First-principles data

With HSE, we obtain for TiNiAl2 [Cmcm] (on the lattice of ScNiAl2) a calculated band-gap energy of 0.0 eV.

As measured, As2CdGe (I-42d) has a band gap of 0.54 eV (chalcopyrite). Calculations on chalcopyrite As2CdGe with PBEsol0 yield a calculated band-gap energy of 1.2 eV.

With HSE, we obtain for Cd2Se3Sn2Te [Pm, monoclinic] a calculated band-gap energy of 0.0 eV.

Measurements on Ga0.8In0.2As (alloy, F-43m) find a band gap of 1.13 eV (film, 300 K, direct, epitaxial single crystal on (100) GaAs, n = 1e17 to 1e18 cm-3, electroreflectance). Calculations on As5Ga4In [I-4m2, tetragonal] with DD-r²SCANH yield a calculated band-gap energy of 1.0 eV.

Calculations on CdHgS2 [Pmn21, orthorhombic] with r²SCAN+D3(BJ) yield a calculated band-gap energy of 0.6 eV.

Calculations on K2NiO2Sr2Te2 [I4/mmm, tetragonal] with PBEsol+DMFT (remark: not the ground state) yield a calculated band-gap energy of 1.4 eV.

With HISS, we obtain for AuBCa [P-6m2, hexagonal] a calculated band-gap energy of 0.0 eV.

Calculations on Mg4STe3 [Cm, monoclinic] (under biaxial strain of -1% in the (001) plane) with PBE0 yield a calculated band-gap energy of 3.4 eV.

Calculations on Al8Au3Pt [Pm-3m, cubic] with HSE yield a calculated band-gap energy of 0.0 eV.

Calculations on ScSi2TaO8 [I-4m2] with evGW0@PBEsol yield a calculated band-gap energy of 6.0 eV.

Calculations on CGe3PbSi3 [R3m, rhombohedral] with HSE yield a calculated band-gap energy of 0.0 eV.

Calculations on KScTe2 [R3m, rhombohedral] with HSE yield a calculated band-gap energy of 1.8 eV.